First-principles data

Task: estimate the HSE06 on r2SCAN geometries result for an In atom (with a share of the trapped electrons; neighbours O at 2.13 and 2.19 Å; nearest metal Zn at 3.25 Å; 3.08 Å from the defect) at an O vacancy holding one H (charge -1; as H on metal; the missing O was bonded to 2 In and 1 Ga; nearest metals Ga at 1.9 Å, In at 2.0 Å, In at 3.1 Å, Zn at 3.1 Å and In at 3.8 Å) in amorphous InGaZnO4 of low density (4.75 g/cm³) (remark: such values missed their lab check, which had only other elements; a learned potential made the glass; it may ionize in a larger cell; metals trap two of the electrons, and in HSE06 such forms are almost never as stable as charge +1).
Answer: quadrupole coupling C_Q of ¹¹⁵In 464 MHz and field-gradient asymmetry η 0.69